Calculated properties

| Crystal | Case | Theory | Remark | Result |
|---|---|---|---|---|
| CsCl-type NiAl(110) roughened by a half-monolayer strip of its own atoms between two straight steps | steps about 12.1 Å apart, 70 Å² surface cell | r²SCAN | not checked against measurements | fraction of reflected electrons with conserved in-plane wavevector 0.30; probability of electron reflection into another band 0.10 |
| substitutional N on an O site with added F near the amorphous Al$_2$O$_3$/amorphous InGaZnO$_4$ interface | 6.5 Å into the a-InGaZnO$_4$ from interface 1 | HSE06 | one site in one model | M$_{tot}$ (spin) for charge state -1 1 μB; max. Hirshfeld spin per atom (N, q = -1) 0.69 μB |